Simulation summary

the gas-phase ion-pair formation e⁻ + AlMe(CF3) → Al(CF3)⁺ + CH3⁻ + e⁻ was studied in CCSD(T)//ωB97X-D3(BJ) (remark: not checked against measurements), where its E_th (thermochemical, 0 K) equals 10.53 eV.
the polar dissociation of an isolated VO(NH2)2 molecule to VO(NH2)⁺ and NH2⁻ by electron impact was studied in ωB97M-V//ωB97X-D3(BJ) (remark: not checked against measurements), where its E_th (thermochemical, 0 K) equals 10.80 eV.
Within ωB97M-V//ωB97X-D3(BJ), the gas-phase dissociative ionization e⁻ + SnF(dmamp) → Sn(dmamp)⁺ + F + 2 e⁻ (dmamp: 1-dimethylamino-2-methyl-2-propoxo) (remark: not checked against measurements) is found to have an E_th (thermochemical, 0 K) of 10.86 eV.
the gas-phase dissociative ionization e⁻ + GeH2(OMe) → GeH(OMe) + H⁺ + 2 e⁻ was studied in CCSD(T)//ωB97X-D3(BJ) (remark: not checked against measurements), where its E_th (thermochemical, 0 K) equals 15.35 eV.
the electron-attachment-induced cleavage of vapor-phase IrHCl into neutral IrCl and the atomic hydrogen anion was studied in B2GP-PLYP-D3(BJ)//ωB97X-D3(BJ) (remark: not checked against measurements), where its E_th (thermochemical, 0 K) equals 2.31 eV.
Within r2SCAN-D4//ωB97X-D3(BJ), ion-pair production in the gas phase (e + Ru(CO)4(N2) → CO⁺ + Ru(CO)3(N2)⁻ + e) (remark: not checked against measurements) is found to have an E_th (thermochemical, 0 K) of 13.29 eV.
Within B2GP-PLYP-D3(BJ)//ωB97X-D3(BJ), the gas-phase dissociative electron attachment e⁻ + GaHBr → GaH⁻ + Br (remark: not checked against measurements) is found to have an E_th (thermochemical, 0 K) of 2.33 eV.
the electron-attachment-induced cleavage of vapor-phase FeS2 into neutral FeS and the atomic sulfur anion was studied in PBE0-D3(BJ)//ωB97X-D3(BJ) (remark: not checked against measurements; a ground state's spin is unsure), where its E_th (thermochemical, 0 K) equals 0.80 eV.
the gas-phase dissociative ionization e⁻ + MeOH → OCH3 + H⁺ + 2 e⁻ (parent molecule: methanol) was studied in ωB97M-V//ωB97X-D3(BJ), where its E_th (thermochemical, 0 K) equals 17.80 eV.
Within B2GP-PLYP-D3(BJ)//ωB97X-D3(BJ), the gas-phase dissociative electron attachment e⁻ + Ag(CNMe) → Ag⁻ + CNMe (CNMe: methyl isocyanide) (remark: not checked against measurements) is found to have an E_th (thermochemical, 0 K) of -0.86 eV.
Within PBE0-D3(BJ)//ωB97X-D3(BJ), dissociative electron capture by gaseous Mg(NH2)2 to form the Mg(NH2)⁻ anion and neutral NH2 (remark: not checked against measurements) is found to have an E_th (thermochemical, 0 K) of 2.39 eV.
Within PBE0-D3(BJ)//ωB97X-D3(BJ), the gas-phase dissociative ionization e⁻ + SnMe3(SiH3) → SnMe2(SiH3)⁺ + CH3 + 2 e⁻ (remark: not checked against measurements) is found to have an E_th (thermochemical, 0 K) of 9.23 eV.
the electron-attachment-induced cleavage of vapor-phase FeCl(CO)3 into neutral Fe(CO)3 and the atomic chlorine anion was studied in PBE0-D3(BJ)//ωB97X-D3(BJ) (remark: not checked against measurements; a ground state's spin is unsure), where its E_th (thermochemical, 0 K) equals -0.06 eV.
the H⁻ + F channel in DEA to gaseous HF was studied in B2GP-PLYP-D3(BJ)//ωB97X-D3(BJ) (remark: not checked against measurements), where its E_th (thermochemical, 0 K) equals 5.17 eV.
Within B2GP-PLYP-D3(BJ)//ωB97X-D3(BJ), the electron-attachment-induced fragmentation of vapor-phase IrI3 into IrI2⁻ and neutral I (remark: not checked against measurements; includes a large, rough spin-orbit shift; a ground state's spin is unsure) is found to have an E_th (thermochemical, 0 K) of -1.45 eV.
the gas-phase dissociative ionization e⁻ + YCl2(OEt) → YCl(OEt) + Cl⁺ + 2 e⁻ was studied in ωB97M-V//ωB97X-D3(BJ) (remark: not checked against measurements), where its E_th (thermochemical, 0 K) equals 18.35 eV.